Lu-doped wurtzite Ga$_{0.75}$Sc$_{0.25}$N with Lu on 16.7% of cation sites (stress-free, one quasi-random Ga28Sc12Lu8N48 cell, single domain) was studied in DFT-LDA (remark: not checked against measurements), where its elastic constant C11 equals 262 GPa, its elastic constant C12 equals 147 GPa, its elastic constant C13 equals 130 GPa, its elastic constant C33 equals 182 GPa and its elastic constant C44 equals 74 GPa.

wurtzite ZnO with Li on 8.33% of the cation sites and Al on 8.33% of the cation sites (stress-free, one quasi-random Zn40Li4Al4O48 cell, single domain) was studied in r2SCAN+rVV10 (remark: not checked against measurements), where its elastic constant C11 equals 199 GPa, its elastic constant C12 equals 119 GPa, its elastic constant C13 equals 102 GPa, its elastic constant C33 equals 194 GPa and its elastic constant C44 equals 38 GPa.

Pca2₁ Hf$_{0.5}$Zr$_{0.5}$O$_{2}$ with 3.12% Ca on cation sites, compensated by vacancies on 1.56% of O sites ((001) film at +2% biaxial strain, one quasi-random Zr16Hf15CaO63 cell, single domain, axis 1 the long one and 3 along the polarization as counted from fluorite) was studied in r²SCAN (remark: not checked against measurements), where its elastic constant C11 equals 213 GPa, its elastic constant C22 equals 354 GPa, its elastic constant C33 equals 350 GPa, its elastic constant C23 equals 106 GPa, its elastic constant C13 equals 60 GPa and its elastic constant C12 equals 61 GPa.

Within GGA-PBEsol, polar orthorhombic (Pca21) ZrO2 with Sb on 18.8% of the cation sites and compensating vacancies on 4.69% of the O sites (stress-free, one quasi-random Zr26Sb6O61 cell, single domain, axis 1 the long one and 3 along the polarization as counted from fluorite) (remark: not checked against measurements) is found to have an elastic constant C11 of 267 GPa, an elastic constant C22 of 283 GPa, an elastic constant C33 of 291 GPa, an elastic constant C23 of 106 GPa, an elastic constant C13 of 84 GPa and an elastic constant C12 of 105 GPa.

Within GGA-PBEsol, polar orthorhombic (Pca21) ZrO2 with Ba on 3.12% of the cation sites and compensating vacancies on 1.56% of the O sites ((111) film at +2% biaxial strain, one quasi-random Zr31BaO63 cell, single domain, axis 1 the long one and 3 along the polarization as counted from fluorite) (remark: not checked against measurements) is found to have an elastic constant C11 of 278 GPa, an elastic constant C22 of 328 GPa, an elastic constant C33 of 333 GPa, an elastic constant C23 of 104 GPa, an elastic constant C13 of 78 GPa and an elastic constant C12 of 100 GPa.

wurtzite GaN with In on 8.33% of the cation sites ((0001) film at +1% biaxial strain, one quasi-random Ga44In4N48 cell, single domain) was studied in r²SCAN (remark: not checked against measurements), where its elastic constant C11 equals 328 GPa, its elastic constant C12 equals 115 GPa, its elastic constant C13 equals 91 GPa, its elastic constant C33 equals 357 GPa and its elastic constant C44 equals 94 GPa.

Within r²SCAN, Zn/O co-substituted wurtzite Al$_{0.67}$Sc$_{0.33}$N (8.33% of cation sites Zn, 8.33% of anion sites O) (stress-free, one quasi-random Al28Sc16Zn4N44O4 cell, single domain) (remark: not checked against measurements) is found to have an elastic constant C11 of 298 GPa, an elastic constant C12 of 152 GPa, an elastic constant C13 of 126 GPa, an elastic constant C33 of 186 GPa and an elastic constant C44 of 99 GPa.

wurtzite GaN with charge-compensating vacancies on 2.08% of cation sites and 2.08% of N sites (stress-free, Ga47N47 cell, single domain) was studied in HSE, where its elastic constant C11 equals 335 GPa, its elastic constant C12 equals 124 GPa, its elastic constant C13 equals 91 GPa, its elastic constant C33 equals 362 GPa and its elastic constant C44 equals 90 GPa.

Pca2₁ ZrO$_{2}$ with 6.25% Pr on cation sites, compensated by vacancies on 1.56% of O sites (stress-free, one quasi-random Zr30Pr2O63 cell, single domain, axis 1 the long one and 3 along the polarization as counted from fluorite) was studied in HSE (remark: not checked against measurements), where its elastic constant C11 equals 318 GPa, its elastic constant C22 equals 372 GPa, its elastic constant C33 equals 372 GPa, its elastic constant C23 equals 123 GPa, its elastic constant C13 equals 96 GPa and its elastic constant C12 equals 124 GPa.

Within r2SCAN+rVV10, wurtzite Al0.67Sc0.33N with Ga on 50% of the cation sites (stress-free, one quasi-random Ga24Sc16Al8N48 cell, single domain) (remark: not checked against measurements) is found to have an elastic constant C11 of 293 GPa, an elastic constant C12 of 145 GPa, an elastic constant C13 of 127 GPa, an elastic constant C33 of 232 GPa and an elastic constant C44 of 83 GPa.

Pca2₁ Hf$_{0.5}$Zr$_{0.5}$O$_{2}$ with 6.25% Y on cation sites, compensated by vacancies on 1.56% of O sites ((001) film at +2% biaxial strain, one quasi-random Hf15Zr15Y2O63 cell, single domain, axis 1 the long one and 3 along the polarization as counted from fluorite) was studied in GGA-PBEsol (remark: not checked against measurements), where its elastic constant C11 equals 253 GPa, its elastic constant C22 equals 344 GPa, its elastic constant C33 equals 333 GPa, its elastic constant C23 equals 107 GPa, its elastic constant C13 equals 79 GPa and its elastic constant C12 equals 82 GPa.

Sc-doped wurtzite GaN with Sc on 16.7% of cation sites ((0001) film at 0% biaxial strain, one quasi-random Ga40Sc8N48 cell, single domain) was studied in r2SCAN+rVV10 (remark: not checked against measurements), where its elastic constant C11 equals 318 GPa, its elastic constant C12 equals 140 GPa, its elastic constant C13 equals 116 GPa, its elastic constant C33 equals 310 GPa and its elastic constant C44 equals 84 GPa.